Crystal, Symmetry, Functional, Bulk elastic modulus [GPa]
iridium indium selenide Ir₄InSe₈, No. 216, DFT (PBEsol), 68
BaSrMgPd, R3m, MACE-MPA-0 (machine-learned potential), 18
Ti₄Si₃Ge, No. 10, hybrid DFT (HSE06), 140
NiCuF6, R-3, PET-OMat-S (machine-learned potential), 40
intermetallic CoMg₃Zn₅, No. 189, PET-OMat-S (machine-learned potential), 63
Mg2NiAg, Fm-3m, PET-OMat-S (machine-learned potential), 75
In3GaAl6As6Sb4, C2, PET-OMat-S+D3(BJ) (machine-learned potential), 58
Ta2RhCo, Pmmm, DFT (PBEsol), 251
intermetallic WRh₂Co, No. 40, DFT (PBEsol), 303
intermetallic CuAl₈, No. 139, DFT (PBEsol), 91
intermetallic HfZr₄Ag, No. 123, PET-OMat-S (machine-learned potential), 92
intermetallic MoCoRhCu, No. 119, DFT (r2SCAN), 259